An O atom (bonded to C, and to Ti of the surface) of intact adsorbed acetic acid on fluorinated anatase TiO₂(101) bearing F at 5.2 terminal and 5.2 bridging sites per nm² (adsorption density 0.86 nm⁻²) was studied in r2SCAN+rVV10, where its O–C bond length equals 1.24 angstrom, its length of the O-Ti bond to the substrate equals 2.14 angstrom and its Δz above the uppermost heavy atom of the adsorbate-free surface equals -0.1 angstrom.
An O atom (bonded to C and Hf, and to Hf of the surface; one of 2 alike) of intact adsorbed Hf(OiPr)4 on hydroxylated monoclinic HfO2(-111), with 2.3 terminal OH and 2.3 bridging OH per nm² (coverage 0.57 per nm²) was studied in r2SCAN+rVV10, where its O–C bond length equals 1.45 angstrom, its O–Hf bond length equals 2.09 angstrom, its length of the O-Hf bond to the substrate equals 2.19 angstrom and its Δz above the uppermost heavy atom of the adsorbate-free surface equals 0.4 angstrom.
The B_C–O_C pair in carbon in Fd3̄m (charge state -2, C1 symmetry) was studied in PBEsol at r2SCAN's lattice, where its O–C bond length at the defect equals 1.353 angstrom and its B–O bond length at the defect equals 1.452 angstrom.
An O atom (in C5MoO5; bonded to C; one of 2 alike) of reacted Mo(CO)6 (split into C5MoO5 (on Ni) and CO (on Ni)) on clean Ni(111) (adsorption density 1.20 nm⁻²) was studied in r2SCAN+rVV10 (remark: other products may be lower), where its O–C bond length equals 1.14 angstrom and its Δz above the uppermost heavy atom of the adsorbate-free surface equals 4.9 angstrom.